Calculated properties

## otherwise clean Si(001)-2×1 under +3.0% in-plane strain, reaction GeH3* → GeH2* + H* (decomposition of an adsorbed fragment; the group's H moves to a surface Si atom that is two bonds from its site, and its Ge atom bonds to a surface Si atom that is bonded to its site) at the two atoms of one dimer (Si-GeH3 and Si-H), 2.51 nm² cell
r2SCAN+rVV10 results
remark: a bare dimer is flat rather than buckled in some state; on this stretched face a flat dimer may be lower; the path was followed in a higher electronic state
length of the new H-Si bond in the product: 1.49 Å
length of the new Ge-Si bond in the product: 2.38 Å

## c-BN, substitutional C on the B site adjacent to substitutional C on the B site, charge +1, Cs symmetry, atom: the defect's C with the shorter distance to its nearest N, with 4 N as neighbours
DFT (r2SCAN) results
on-site force constant (stiffest axis, with all other atoms held): 44.1 eV/Å²
on-site force constant (middle axis, with all other atoms held): 37.5 eV/Å²
on-site force constant (softest axis, with all other atoms held): 35.3 eV/Å²

## amorphous indium zinc oxide with an atomic In:Zn ratio of 1:3, Zn atom (bonded to 5 O; to 4 O without the defect; 2.72 Å from the defect) at interstitial H (charge -1; as a hydroxyl; nearest metals Zn at 2.3 Å, Zn at 2.4 Å, Zn at 2.5 Å, Zn at 2.7 Å and Zn at 2.9 Å)
LAK on r2SCAN geometries results
remark: such values missed their lab check; a learned potential made the glass; it may ionize in a larger cell; metals trap two of the electrons, and in HSE06 such forms are almost never as stable as charge +1; includes a lasting rearrangement of the glass; the sign means little, as η is near 1
quadrupole coupling C_Q of ⁶⁷Zn: 14.5 MHz

## an isolated pair of neutral V and Ag atoms, lowest electronic state found, relative to the separate atoms
scalar-relativistic Hartree-Fock results
remark: not checked against measurements
interaction energy (1.2 Å apart): 56.22 eV
interaction energy (1.3 Å apart): 38.42 eV
interaction energy (1.4 Å apart): 26.29 eV
interaction energy (1.5 Å apart): 17.98 eV
interaction energy (1.6 Å apart): 12.44 eV
interaction energy (1.8 Å apart): 5.931 eV

## production of NH2⁻ plus SnCl(NH2) by dissociative attachment of a free electron to vapor-phase SnCl(NH2)2
CCSD(T)//ωB97X-D3(BJ) results
remark: not checked against measurements
thermochemical threshold energy at 0 K: 0.43 eV

## gaseous Zr(NH2)2(NMe2)2, name: diamidobis(dimethylamido)zirconium
r2SCAN-D4//ωB97X-D3(BJ) results
remark: not checked against measurements
vertical ionization energy: 7.17 eV
adiabatic ionization energy: 6.63 eV

## wurtzite AlN, substitutional As on the Al site, charge +1, spin 1/2, about Cs symmetry
hybrid DFT (HSE06) results
remark: this charge is never the stable one
net spin on all the Al atoms: 0.08 electrons
net spin on all the As atoms: 0.20 electrons
net spin on all the N atoms: 0.72 electrons

## pristine Ru(0001), surface Ru atom (bonded to 9 Ru, and to N of the adsorbate; level with the adsorbate-free surface's top heavy atom; one of 2 alike) beside the adsorbed product of the step NMe2* → MeN=CH2* + H* (earlier: NMe2 is adsorbed alone), coverage 0.99 per nm²
RPBE ΔSCF on r2SCAN+rVV10 geometries results
remark: its lab check passed, but had no case like this; the product may have lower forms
core-level Ru 3d5/2 binding energy (from the Fermi level, calibrated to one measured line): 279.83 eV
core-level Ru 3d5/2 binding-energy shift (relative to the substrate's own line): -0.16 eV

## clean Si-Co-Si trilayer-terminated CoSi2(111), surface Si atom (bonded to H, 3 Co and 2 Si; level with the adsorbate-free surface's top heavy atom) beside reacted trisilylamine (split into H7NSi3 (on Co and Si), H (on Co) and H (on Co and Si)), coverage 0.91 per nm²
RPBE ΔSCF on r2SCAN+rVV10 geometries results
remark: its lab check passed, but had no case like this; other products may be lower
core-level Si 2p3/2 binding energy (from the Fermi level, calibrated to one measured line): 99.28 eV
core-level Si 2p3/2 binding-energy shift (relative to the substrate's own line): -0.21 eV

## gas-phase reaction Co(iPr-amd)2 + H2O → Co(OH)(iPr-amd) + HiPr-amd, iPr-amd: N,N'-diisopropylacetamidinato
PBE0-D3(BJ) results
remark: not checked against measurements
reaction enthalpy at 298 K: 69.0 kJ/mol
reaction entropy at 298 K and 1 bar: 59 J/(mol K)

## SiH3 adsorbed on Mo(110)
rev-vdW-DF2 results
shortest bond from adsorbate Si to surface Mo: 2.53 Å
shortest bond from adsorbate H to surface Mo: 1.86 Å
longest Si-H bond length within the adsorbate: 1.71 Å

## Ti(CH3)2Cl2* → Ti(CH3)Cl2* + CH3* reaction on aluminum-terminated γ-TiAl(110)
optB88-vdW//rev-vdW-DF2 results
remark: this method puts whole depositions too far uphill
reaction energy (each species adsorbed separately): 0.36 eV

## amorphous In2O3, O atom (neighbours In at 2.16 Å (which has 5 O), In at 2.16 Å (5 O), In at 2.23 Å (5 O), In at 2.28 Å (5 O); 2.29 Å from the defect) at an O vacancy (charge +2; the missing O was bonded to 4 In; nearest metals In at 2.2 Å, In at 2.4 Å, In at 2.4 Å, In at 2.7 Å and In at 4.0 Å)
LAK on r2SCAN geometries results
remark: such values missed their lab check; a learned potential made the glass
quadrupole coupling C_Q of ¹⁷O: 1.40 MHz
field-gradient asymmetry η: 0.30

## CaF2 (bulk) in Fm-3m, etch reaction CaF2(s) + 2 HCl(g) → CaCl2(g) + 2 HF(g)
RPBE//r2SCAN+rVV10 results
remark: only r2SCAN+rVV10 has a lab check's verdict
overall reaction energy per atom removed: 2.86 eV

## amorphous indium gallium oxide with an atomic In:Ga ratio of 1:5, O atom (bonded to 1 In and 3 Ga; to 1 In and 2 Ga without the defect; 2.53 Å from the defect) at an O vacancy holding one H (charge -1; as H on metal; the missing O was bonded to 3 Ga; nearest metals Ga at 2.1 Å, Ga at 2.2 Å, Ga at 2.3 Å, Ga at 3.1 Å and Ga at 3.7 Å)
DFT (r2SCAN) results
remark: not checked against measurements; a learned potential made the glass; metals trap two of the electrons, and in HSE06 such forms are almost never as stable as charge +1; includes a lasting rearrangement of the glass; without the cell's charged background, about 0.2 eV higher per unit of positive charge; with the core hole its sign may differ
initial-state O 1s binding-energy shift (relative to its element's mean in the defect-free film): 0.06 eV
initial-state O 1s binding-energy shift (relative to the same atom without the defect): 0.38 eV

## α-cristobalite SiO2(101) surface with 2.4 OSi(CH3)3 and 2.4 OH groups per nm², F atom (in C5H2F6O2; bonded to C; one of 6 alike) of reacted hexafluoroacetylacetone (enol) (turned into C6H5F6O2 (with CH3 from the slab, on Si)), coverage 0.61 per nm²
HSE06 ΔSCF on r2SCAN+rVV10 geometries results
remark: its lab check passed, but had no case like this; one of several forms of this termination; other products may be lower
core-level F 1s binding energy (from the vacuum level of the adsorbate-free surface, calibrated to one measured line): 693.04 eV

## InGaZnO4 in P2/m, Rh on Ga's site, Ga and Zn ordered in rows, charge +1, spin 1/2, about Cs symmetry, nucleus: O with 1 Ga at 1.89 Å, 1 Rh at 1.93 Å and 1 Zn at 2.06 Å, 1.93 Å from the atom with the most spin, mean of 2 alike
hybrid DFT (HSE06) results
principal ¹⁷O hyperfine value (smallest in size): -25.7 MHz
principal ¹⁷O hyperfine value (middle in size): -30.0 MHz
principal ¹⁷O hyperfine value (largest in size): -79.3 MHz
core-polarization part of the isotropic ¹⁷O hyperfine coupling: 11.8 MHz

## wurtzite GaN, N-on-Ga antisite, charge +1, spin 1/2, about C3v symmetry, nucleus: N with 3 N at 1.45 Å, part of the defect and with the most spin
hybrid DFT (HSE06) results
isotropic ¹⁴N hyperfine coupling a: 111 MHz
axial ¹⁴N hyperfine coupling b (A∥ = a + 2b): 29.9 MHz
quadrupole coupling eQVzz/h of ¹⁴N: -4.96 MHz
field-gradient asymmetry η: 0.00
net spin on the atom (in its Voronoi cell): 0.474 electrons
net s spin on the atom (in its PAW sphere): 0.041 electrons

## beta-Si3N4 in P63/m, N on Si's site, charge +2, spin 1/2, about Cs symmetry, nucleus: N with 3 Si at 1.72 to 1.73 Å, 2.8 Å from the atom with the most spin, mean of 2 alike
hybrid DFT (HSE06) results
principal ¹⁴N hyperfine value (smallest in size): 0.27 MHz
principal ¹⁴N hyperfine value (middle in size): 0.30 MHz
principal ¹⁴N hyperfine value (largest in size): 3.76 MHz
core-polarization part of the isotropic ¹⁴N hyperfine coupling: -0.94 MHz

## gaseous GaMe(dmae)⁻, singlet, anion of: (2-dimethylaminoethoxo)(methyl)gallium
ωB97X-D3(BJ) results
zero-point energy: 4.850 eV

## perovskite SrCeO3, stress-free, space group Pnma, pseudocubic axes a ≤ b ≤ c
DFT (PBEsol) results
lattice constant a: 4.273 Å
lattice constant b: 4.280 Å
lattice constant c: 4.280 Å
volume per formula unit: 78.26 Å³

## Hf2Si in I4/mcm, No. 140, stoichiometric crystal
r2SCAN + transition-state theory with r2SCAN vibrations results
remark: this method missed its lab check on diffusion in compounds; a lower path may exist
Arrhenius activation energy at 300 °C of the net-transport (not tracer) diffusivity of Si (along c): 4.38 eV
log10 of the net-transport (not tracer) diffusivity of Si in cm²/s at 100 °C (along c): -59.2
log10 of the net-transport (not tracer) diffusivity of Si in cm²/s at 300 °C (along c): -38.6
log10 of the net-transport (not tracer) diffusivity of Si in cm²/s at 400 °C (along c): -32.8
prefactor of the net-transport (not tracer) diffusivity of Si (along c): 0.9 cm²/s
activation volume of the net-transport (not tracer) diffusivity of Si (along c): 0.55 atomic volumes

## amorphous WO3 with 4.1 OH per nm² (a model of tungsten's native oxide), reaction O-H* + Ru(EtCp)(NC4H4) → O-Ru(EtCp)* + pyrrole (Ru(EtCp)(NC4H4) = (ethylcyclopentadienyl)(pyrrolyl)ruthenium), 1.46 nm² cell
rev-vdW-DF2//r2SCAN+rVV10 results
remark: r2SCAN+rVV10 missed its lab check on barriers; one patch of a glass that a learned potential made
activation barrier (from the adsorbed state): 0.46 eV
transition-state energy (relative to the separated reactants): -0.87 eV

## Si–Si scission by aqueous NH4⁺/HF2⁻ in Si(OH)3-SiH3 (Si cluster model), 3 further explicit waters, etchant at 1 mol/L, its parts already together, associative path
ωB97M-V/C-PCM//B3LYP-D4 results
remark: this method missed its lab check
Gibbs energy barrier at 25 °C (largest rise from the reactants or any minimum reached first): 83.0 kJ/mol
log10 of the Eyring rate per bond in s⁻¹ (25 °C, 1 mol/L of preassociated etchant): -1.8